Calculated properties

* Al2Y4O9 (#14): HSE06 hybrid DFT computed E_g 6.07 eV
* Sc7SbS5 (#63): r2SCAN+rVV10 computed E_g 0.00 eV
* Ba3Hf2O7 (I4/mmm): HSE06 hybrid DFT computed E_g 5.18 eV
* Li3TiV2O6 (C2/m): HSE06 hybrid DFT computed E_g 0.00 eV
* ReSn8Pt7S8 (#1): HSE06 hybrid DFT computed E_g 0.53 eV
* Bi16CaBa7O48 (#162): HSE06 hybrid DFT computed E_g 2.77 eV
* chalcopyrite SnMgP2: r2SCANh computed E_g 2.29 eV
* Al2SeO6 (#58): HSE06 hybrid DFT computed E_g 4.86 eV
* Pb2MgUO6 (P21/c): HSE06 hybrid DFT computed E_g 2.77 eV
* KBaGdMo3O12 (C2): HSE06 hybrid DFT computed E_g 5.10 eV
* Al12CuAg11Se12S12 (#1): HSEsol computed E_g 2.58 eV
* ScAg16Y15Se32 (#1): HSE06 hybrid DFT computed E_g 2.06 eV
* ZrBi2O5 (#62): evGW0 computed E_g 2.68 eV
* Rb2SiSeS2 (C2/m): HSE06 hybrid DFT computed E_g 3.62 eV
* SnAu2F8 (#12): HSE06 hybrid DFT computed E_g 2.82 eV
* Sc4Co3Cu (P4/mmm): r2SCAN+rVV10 computed E_g 0.00 eV
* RuGdO4 (#15): HSE06 hybrid DFT computed E_g 2.20 eV
* KCu2NbS4 (Ama2): an optimally tuned hybrid with spin-orbit coupling computed E_g 3.28 eV
* CoLa4Si5O18 (#6): HSE06 hybrid DFT computed E_g 2.70 eV
* In2MgTe4 (#166): HSE06 hybrid DFT computed E_g 0.87 eV
* Sn8Be7PtAs16 (#82): r2SCAN meta-GGA computed E_g 0.00 eV
* Ag2GeTe2Se (#36): HSE06+D3 computed E_g 0.73 eV
* Cs2S2O6 (#186): HSE06 hybrid DFT computed E_g 7.05 eV
* Ag3RbTe2 (#12): G0W0 with spin-orbit coupling computed E_g 1.03 eV